First-principles data

At the rev-vdW-DF2 level, MoO$_{2}$I$_{2}$ adsorbed on Mo(110) with an O precoverage of 10.7 nm⁻² (A = 1.12 nm²) (remark: the layer rearranges into a higher form than its reference, and a lower one may exist; it may split as it lands; the layer has a lower arrangement that the search missed) shows a shortest bond from adsorbate Mo to surface Mo of 2.55 Å, a shortest bond from adsorbate I to surface Mo of 2.84 Å, a shortest bond from adsorbate O to surface Mo of 2.06 Å, a longest Mo-I bond length within the adsorbate of 2.95 Å and a longest Mo-O bond length within the adsorbate of 2.12 Å.
According to rev-vdW-DF2, Mo(HN(CH3)2)(N(CH3)2)(NH) adsorbed on Mo/N-terminated β-Mo2N(001) has a shortest bond from adsorbate Mo to surface Mo of 2.65 Å, a shortest bond from adsorbate N to surface Mo of 2.03 Å, a longest Mo-N bond length within the adsorbate of 2.30 Å and a longest C-N bond length within the adsorbate of 1.48 Å.